1. ScSe (scandium monoselenide) in P6$_{3}$/mmc, No. 194: DFT-r2SCAN elastic Debye temperature θ$_{D}$ 392.1 K
2. Mg2Si2PAs3 in C2: DFT-PBEsol elastic Debye temperature θ$_{D}$ 343.3 K
3. RuGe$_{2}$ in I4/mcm, No. 140: DFT-PBEsol elastic Debye temperature θ$_{D}$ 405.7 K
4. Ti$_{3}$MoIr$_{2}$ in Cmmm, No. 65: DFT-HSE06 elastic Debye temperature θ$_{D}$ 443.6 K
5. ordered Al$_{0.5}$Sc$_{0.25}$Ga$_{0.25}$N in R3m, No. 160: DFT-PBEsol elastic Debye temperature θ$_{D}$ 880.4 K
6. K2PtO2 in Cmc21: DFT-PBEsol elastic Debye temperature θ$_{D}$ 232.8 K
7. LaMoN$_{3}$ in Cmcm, No. 63: DFT-PBEsol elastic Debye temperature θ$_{D}$ 407.1 K
8. MgAgI$_{3}$ in R$\bar{3}$, No. 148: DFT-PBEsol elastic Debye temperature θ$_{D}$ 116.2 K
9. Sr$_{2}$SnGaSi in Pm, No. 6: DFT-HSE06 elastic Debye temperature θ$_{D}$ 272.1 K
10. AuInSe$_{2}$ in P1, No. 1: PET-OMAD-S (machine-learned potential) elastic Debye temperature θ$_{D}$ 136.1 K
11. ordered Cs$_{0.5}$K$_{0.5}$NaS in P4mm, No. 99: DFT-PBEsol elastic Debye temperature θ$_{D}$ 213.0 K
12. SrAg$_{2}$GaSn in Imm2, No. 44: DFT-r2SCAN elastic Debye temperature θ$_{D}$ 210.4 K